{"compound": "Cl on O's site in amorphous In-Zn oxide (In:Zn = 1:5)", "system": "charge +1, as a chloride ion, with Cl bonded to Zn at 2.51 Å, In at 2.60 Å, Zn at 2.62 Å, In at 2.63 Å", "method": "r2SCAN", "remark": "a learned potential made the glass", "ω_max of the defect (harmonic, host fixed) [cm⁻¹]": 273, "Bader charge of that Cl [e]": -0.66}
{"compound": "the gas-phase dissociation GeCl3(NH2)⁻ → GeCl3 + NH2⁻", "method": "ωB97M-V//ωB97X-D3(BJ)", "remark": "not checked against measurements", "energy change on dissociation at 0 K [eV]": 4.34}
{"compound": "monoclinic HfO₂", "space_group": "P2₁/c, monoclinic", "system": "copper-on-hafnium substitution (Cu_{Hf}), M_tot = 2 μ_B at q = -1, M_tot = 1 μ_B at q = -2, metastable state at q = -1", "method": "DD-r2SCAN", "remark": "the host also self-traps holes; from an extrapolated curve; such barriers missed their lab check, and real ones can be far lower", "classical barrier to hole trapping by the defect in charge state -2, from configuration-coordinate curves [eV]": 0.07}
{"compound": "low-density a-InGaZnO₄ model with ρ = 4.75 g·cm⁻³", "system": "Ga atom (bonded to 4 O; 3.45 Å from the defect) at interstitial H (charge -1; as H on metal; nearest metals Ga at 1.6 Å, In at 2.9 Å, Zn at 2.9 Å, In at 3.1 Å and Zn at 3.1 Å)", "method": "LAK on r2SCAN geometries", "remark": "such values missed their lab check; a learned potential made the glass; the structure isn't a minimum in HSE06; usually not the lowest form at this charge; includes a lasting rearrangement of the glass", "nuclear quadrupole coupling constant C_Q of ⁷¹Ga [MHz]": -23.0}
{"compound": "reaction Ta(N(CH3)2)5(NH2)* → Ta(N(CH3)2)5* + NH2* on N-terminated ε-TaN(10-11)", "method": "harmonic transition-state theory on RPBE//rev-vdW-DF2", "log10 k_fwd (s⁻¹) at 200 °C": 5.6, "log10 k_fwd (s⁻¹) at 300 °C": 6.8, "log10 k_fwd (s⁻¹) at 400 °C": 7.6, "log10(k_rev/s⁻¹) at 300 °C, per site at unit coverages": -6.5}
{"compound": "bare Ru(0001)", "system": "reaction [C4H9S]* + Ru(PhEt)(Et-chd) → [C4H9S]Ru(PhEt)* + Et-chd (Ru(PhEt)(Et-chd) = (1-ethyl-1,4-cyclohexadiene)(ethylbenzene)ruthenium) at a full inhibitor layer of butanethiol (bound by BuSH → C4H9S* + ½ H2; 5.7 per nm²), less one molecule per cell,, 1.57 nm² cell, gas at 10 Pa", "method": "transition-state theory on rev-vdW-DF2//r2SCAN+rVV10", "remark": "not checked against measurements; a structure isn't fully relaxed; from a constrained structure, not a true saddle; its electronic state is in doubt; the final products' energy is unknown; with estimated vibrations", "log10 of the net turnover frequency in s⁻¹ at 150 °C, neglecting competing reactions": -57.2, "log10 of the net turnover frequency in s⁻¹ at 250 °C, neglecting competing reactions": -46.3, "log10 of the net turnover frequency in s⁻¹ at 350 °C, neglecting competing reactions": -38.9}
{"compound": "SiHCl₃(ads) → SiCl₃(ads) + H(ads) on tetragonal MoSi₂(110) (Mo/Si termination)", "method": "harmonic transition-state theory on optB88-vdW//rev-vdW-DF2", "remark": "the same calculation in rev-vdW-DF2 missed its lab check on barriers; the saddle is mainly another motion than the bond's breaking", "log10 k_fwd (s⁻¹) at 200 °C": 10.7, "log10 k_fwd (s⁻¹) at 300 °C": 10.9, "log10 k_fwd (s⁻¹) at 400 °C": 11.1, "log10(k_rev/s⁻¹) at 300 °C, per site at unit coverages": 10.2, "log10 of the reaction probability per incident gas molecule at 300 °C": 0.0}
{"compound": "atomic F adsorbed on Al-terminated θ-CuAl2(001)", "method": "rev-vdW-DF2", "change in zero-point vibrational energy (ZPVE) upon adsorption [eV]": 0.05, "net charge of the adsorbed species by Bader analysis [e]": -0.91, "ΔΦ_ads at an area of 1.46 nm² per adsorbate [eV]": 0.32, "largest harmonic frequency of the adsorbed species [cm⁻¹]": 554}